Within HSE06 hybrid DFT, interstitial Si in 4H-SiC [P63mc] (in its lowest form at each charge) (remark: not checked against measurements) is found to have a lowest principal value of the elastic dipole (positive if it expands the crystal) (charge +2, Fermi level at the valence band top) of 16.1 eV, a middle principal value of the elastic dipole (positive if it expands the crystal) (charge +2, Fermi level at the valence band top) of 16.1 eV and a highest principal value of the elastic dipole (positive if it expands the crystal) (charge +2, Fermi level at the valence band top) of 17.6 eV.
An ordered monolayer of the carboxylic acid C13H26O2 (R-COOH → RCOO* + H*, R = dodecyl, H* on a surface anion) on unmodified Cu2O (111) surface was studied in r2SCAN+rVV10 on rev-vdW-DF2 geometries (remark: this kind of calculation missed its lab check; a non-stoichiometric surface may be more stable; at one density or more, not every molecule is bonded to the surface; at one density or more, protons moved, so the layer isn't quite the equation's product; at one density or more, includes a rearrangement of the surface), where its packing density with the lowest energy per molecule (out of 3.23 and 4.84) equals 3.23 molecules/nm².
Within DD-PBE0, amorphous Ga2O3 containing one interstitial O2 molecule (next to a void, where at charge 0 it settles as molecular O2 in the triplet state, both O atoms lacking bonds to metal cations) (remark: a learned potential made the glass; not checked against measurements, and a related check on crystals missed; one site in one model) is found to have a transition level below conduction band (0/-2) of 1.84 eV, a transition level below conduction band (0/-1) of 1.55 eV and a transition level below conduction band (-1/-2) of 2.14 eV.
gadolinium-doped wurtzite GaN (16.7% of cation sites) ((0001) epitaxial film, +3% biaxial strain, alloy modeled by one Ga40Gd8N48 SQS) was studied in r2SCAN meta-GGA (remark: not checked against measurements), where its lattice constant a equals 3.397 Å and its lattice constant c equals 5.163 Å.
Within r2SCAN meta-GGA, vacancy-trapped nitrogen in Pd [Fm-3m] (nitrogen with 5 Pd in its first coordination shell) (remark: run without spin, though r2SCAN would give the crystal moments; rough, from a coarse k-mesh) is found to have a relaxation volume of 3.1 Å³.
A Hf atom (bonded to 4 Cl, and to F of the surface) of intact adsorbed HfCl4 on 2×1-reconstructed Si(100) slab with both atoms of every dimer singly F-terminated (at a coverage of 0.85/nm²) was studied in r2SCAN on r2SCAN+rVV10 geometries (remark: at best metastable, as a reacted form is lower), where its Bader charge of Hf (ground state) equals 2.36 e.
Within HSE06 + Boltzmann transport with a constant mean free path, nickel rhodium arsenide (NiRhAs) [P4/nmm] (geometry optimized at the r²SCAN level) (remark: the same calculation in r2SCAN missed its lab check) is found to have an apparent carrier density from the size of the mean Hall coefficient at 295 K of 1.98 ×10²² cm⁻³ and a Hall mobility at 295 K per nm of mean free path of 1.03 cm²/(V s).
Within HSE06 on r2SCAN geometries, an O atom (neighbours Zn at 2.00 Å (which has 4 O), In at 2.02 Å (5 O), In at 2.11 Å (6 O); 2.62 Å from the defect) at an O vacancy holding two H (charge 0; as two H on metals; the missing O was bonded to 2 In and 1 Ga; nearest metals Ga at 1.9 Å, In at 2.0 Å, In at 2.5 Å, Zn at 3.1 Å and Ga at 3.4 Å) in a-InGaZnO4 (cooling rate 3 K/ps) (remark: such values missed their lab check; a learned potential made the glass) is found to have a quadrupole coupling C_Q of ¹⁷O of 6.04 MHz and a field-gradient asymmetry η of 0.55.
Within DFT-LDA, monoclinic (P21/c) HfO2 with Al on 6.25% of the cation sites, Ce on 3.12% of the cation sites and compensating vacancies on 1.56% of the O sites (stress-free, one quasi-random Hf29Al2CeO63 cell) (remark: not checked against measurements) is found to have a mean optical permittivity of 4.99.
the reaction BCl* → B* + Cl* on Ru(0001) was studied in r2SCAN+rVV10//rev-vdW-DF2 (remark: not checked against measurements), where its reaction energy (each species adsorbed separately) equals -0.54 eV.
An O atom (bonded to 2 Ga and 1 Zn; 2.98 Å from the defect) at an O vacancy (charge 0; the missing O was bonded to 3 Ga; nearest metals Ga at 1.4 Å, Ga at 1.7 Å, Ga at 1.9 Å, Zn at 3.5 Å and Zn at 3.5 Å) in a-In–Ga–Zn–O with cation ratio In:Ga:Zn = 1:3:2 was studied in HSE06 on r2SCAN geometries (remark: such values missed their lab check; a learned potential made the glass), where its quadrupole coupling C_Q of ¹⁷O equals 5.69 MHz.
C [Fd-3m] was studied in r2SCAN meta-GGA, where its top of the phonon bands (216-site supercell) equals 1349 cm-1.
Within HSE06+rVV10 on r2SCAN+rVV10 geometries, free-standing monolayer 1H-MoS2 at 2% biaxial tension with two S vacancies, one in each face and as close as possible, plus one adsorbed Pd atom (adatom at its adsorption site, supercell with 79 sheet atoms) is found to have a highest filled level relative to the vacuum (on the atom's side) of -6.11 eV and a lowest empty level relative to the vacuum (on the atom's side) of -4.65 eV.
wurtzite AlN with Be on 8.33% of the cation sites and Ti on 8.33% of the cation sites (stress-free, one quasi-random Al40Be4Ti4N48 cell, single domain) was studied in DFT-LDA (remark: the same calculation in r2SCAN+rVV10 missed its lab check), where its piezoelectric constant d33 equals 8.8 pm/V, its piezoelectric constant d31 equals -3.3 pm/V, its piezoelectric constant d15 equals -2.5 pm/V and its piezoelectric constant d33,f of a clamped film (along c) equals 6.25 pm/V.
single K adatom on a free-standing pristine 1H-WSe2 monolayer (in its adsorbed configuration) was studied in r2SCAN+rVV10, where its Bader charge of K equals 0.89 e and its shortest K-Se distance equals 3.20 Å.
Within ωB97X-D3(BJ), gaseous CHCl=CHCl⁻ (doublet, much stretched, anion of: (Z)-1,2-dichloroethylene) is found to have a shortest C-Cl distance of 1.840 Å, a shortest C-H distance of 1.081 Å and a C-C distance of 1.293 Å.
Within r2SCAN + T-matrix and Boltzmann transport, phosphorus incorporated on the zinc sublattice in wurtzite ZnO (+3 charge state, 1 × 10²⁰ defects per cm³, excluding phonon scattering by free carriers) (remark: this method missed its lab check on dopants that give free carriers; the defect's scattering is probably a little low; the longest shear waves are probably too slow) is found to have a mean phonon-defect scattering rate from the force-constant change alone (0.5 THz) of 0.077 ns⁻¹ and a mean phonon-defect scattering rate from the force-constant change alone (1 THz) of 1.1 ns⁻¹.
Within r2SCAN ΔSCF on r2SCAN+rVV10 geometries, a B atom (bonded to 4 H and B; one of 2 alike) of gaseous diborane (B2H6) (gas phase, single molecule) is found to have a core-level B 1s binding energy (from the vacuum level, calibrated to one measured line) of 196.80 eV, a core-level B 1s binding-energy shift (relative to B bonded to 3 Cl in gaseous BCl3) of -3.18 eV, an initial-state part of the B 1s shift (relative to B bonded to 3 Cl in gaseous BCl3) of -3.75 eV and a final-state (screening) part of the B 1s shift (relative to B bonded to 3 Cl in gaseous BCl3) of 0.57 eV.
Within rev-vdW-DF2, the dissociation step N2* → 2N* on the silicon-terminated (011) surface of IrSi (indexed with b < a < c) (remark: a much lower path may exist) is found to have a N-N distance in the transition state (breaking bond) of 2.06 Å, a magnitude of the transition state's imaginary frequency (rigid slab) of 326 cm-1, a net Bader charge on the adsorbate in the transition state of -2.27 e and a zero-point correction to the forward barrier of -0.02 eV.
A surface Ru atom (bonded to 2 H, 6 Al and 4 Ru, and to B of the adsorbate; 0.2 Å above the adsorbate-free surface's top heavy atom) beside reacted B2H6 (split into B2H4 (on Ru) and 2 × H (on Ru)) on bare RuAl(110) (coverage 1.00 per nm²) was studied in PBEsol ΔSCF on r2SCAN+rVV10 geometries (remark: its lab check passed, but had no case like this; its calibration, in a metal, may not carry over; other products may be lower), where its core-level Ru 3d5/2 binding energy (from the Fermi level, calibrated to one measured line) equals 279.40 eV.
Cd-doped monoclinic ZrO2 (P21/c) with Cd on 3.12% of cation sites and charge-compensating vacancies on 1.56% of O sites (relaxed lattice parameters and positions (zero stress), one Zr31CdO63 SQS, no configurational averaging) was studied in r2SCAN+rVV10 (remark: not checked against measurements), where its shortest edge of the pseudocubic cell equals 5.138 Å, its middle edge of the pseudocubic cell equals 5.231 Å and its longest edge of the pseudocubic cell equals 5.304 Å.
Within HSE06 hybrid DFT, F_i migration in rutile GeO2 [P4_2/mnm] (path: the lowest for long-range travel along one line, charge -1) (remark: a rival form or path lies close; not checked against measurements) is found to have a lowest principal value of the saddle's elastic dipole less the ground state's orientation average (positive if it expands the crystal) of -2.2 eV, a middle principal value of the saddle's elastic dipole less the ground state's orientation average (positive if it expands the crystal) of 2.5 eV and a highest principal value of the saddle's elastic dipole less the ground state's orientation average (positive if it expands the crystal) of 7.4 eV.
Within r2SCAN meta-GGA, a carbon–hydrogen defect pair (C_O–H_i) in monoclinic ZrO2 [P2_1/c] (ground-state configuration in each charge state) (remark: its two charges lie on unlike sites or axes; not checked against measurements) is found to have a transition level above valence band (+1/-1) of 2.17 eV, a pressure coefficient of the transition level's height above the valence band (+1/-1) of 20 meV/GPa and a pressure coefficient of the transition level's depth below the conduction band (+1/-1) of -20 meV/GPa.
An S atom (in CH3O3S; bonded to 3 O and C) of the adsorbed product of the step OH* + MeSO3H → O3SMe* + H2O on a-SiO2 (4.1 OH/nm²) (at a coverage of 0.69/nm²) was studied in r2SCAN+rVV10 (remark: one small patch, and a learned potential made the glass; the surface is metastable, as it has a lower form; the product may have lower forms), where its shortest bond length S-O equals 1.43 Å, its longest bond length S-O equals 1.58 Å, its bond length S-C equals 1.76 Å and its height above the adsorbate-free surface's top heavy atom equals -0.2 Å.
A tin–vacancy defect pair (Sn_Ga–Va_N) in alpha-GaN (charge 0, atom: Ga with 3 N at 1.95 to 2.07 Å, 1.8 Å from the defect) was studied in HSE06 ΔSCF on r2SCAN geometries (remark: such values missed their lab check, which had only other elements), where its core-level Ga 2p binding-energy shift (relative to the perfect crystal) equals -0.40 eV.
Within r2SCAN+rVV10, the TiB2(0001)/w-Al0.67Sc0.33N(0001)/TiB2(0001) junction in short circuit with Ti termination of both electrodes (8 cation planes thick, ordered alloy with zigzag chains of the rarer cation, AlB2-type TiB2 strained to fit the film, abrupt single-domain model, at the interface that the polarization points away from) (remark: not checked against measurements; the electrode is strained by up to 6.8%) is found to have an areal density of contacts from the film's Sc to the electrode's Ti of 14.5 per nm², a shortest length of contacts from the film's Sc to the electrode's Ti of 2.69 Å and a mean length of contacts from the film's Sc to the electrode's Ti of 3.19 Å.
the gas-phase dissociative electron attachment e⁻ + GeH2Ph → GeHPh⁻ + H was studied in ωB97M-V//ωB97X-D3(BJ) (remark: not checked against measurements), where its thermochemical threshold energy at 0 K equals 1.16 eV.
Within harmonic transition-state theory on optB88-vdW//rev-vdW-DF2, the H-transfer step from adsorbed CH2C to the W(110) surface, CH2C* → CHC* + H* (remark: the same calculation in rev-vdW-DF2 missed its lab check on barriers) is found to have a log10 of the forward rate constant in s⁻¹ (200 °C) of 10.7, a log10 of the forward rate constant in s⁻¹ (300 °C) of 11.0, a log10 of the forward rate constant in s⁻¹ (400 °C) of 11.2 and a log10 of the backward rate constant in s⁻¹ (300 °C, per site at unit coverages) of 1.3.
Within r2SCAN-D4//ωB97X-D3(BJ), the gas-phase EI fragmentation RuI2 + e⁻ → [RuI]⁺ + I + 2e⁻ (remark: not checked against measurements; includes a large, rough spin-orbit shift) is found to have a thermochemical threshold energy at 0 K of 10.65 eV.
An O atom (bonded to 1 In and 2 Ga; 3.59 Å from the defect) at an O vacancy holding two H (charge 0; as two H on metals; the missing O was bonded to 1 In, 1 Ga and 1 Zn; nearest metals Zn at 1.5 Å, Ga at 2.0 Å, In at 2.2 Å, Ga at 2.8 Å and Zn at 3.7 Å) in a-In–Ga–Zn–O with cation ratio In:Ga:Zn = 2:1:1 was studied in r2SCAN meta-GGA (remark: such values missed their lab check; a learned potential made the glass), where its quadrupole coupling C_Q of ¹⁷O equals 5.50 MHz and its field-gradient asymmetry η equals 0.55.
A neutral Ga atom on Al's site in bare AlN(11-20) (cell area 1.07 nm²) was studied in HSE06-D3(BJ)//r2SCAN+rVV10 (remark: its k-points omit Γ, so the gap may be too wide), where its theoretical gap of the thin slab with its surface states (with Ga in the fifth atomic layer) equals 4.79 eV, its highest occupied level of the slab (with Ga in the fifth atomic layer, relative to vacuum) equals -6.62 eV and its lowest unoccupied level of the slab (with Ga in the fifth atomic layer, relative to vacuum) equals -1.83 eV.
Within rev-vdW-DF2//r2SCAN+rVV10, the etch step H2O2(g) → H2O (near the surface, with no covalent bond to it) + O (on the site's neighbour Si and a further Ge), with the surface's Si-Ge parted (the first reaction of H2O2 near the Si-Si back bond of (*Ge)(*GeH)(*Si)SiH) on H-terminated Si0.5Ge0.5(100)-(2×1) with one H per dimer atom (at a site with one Si that starts bonded to Si at 2.36, Si at 2.36, Si at 2.39 and Ge at 2.41 Å, 1.22 nm² cell) (remark: not checked against measurements; one random arrangement of the alloy) is found to have an adsorption energy before reaction (negative if bound) of -0.28 eV and a reaction energy (from the separated reactants to the product) of -3.94 eV.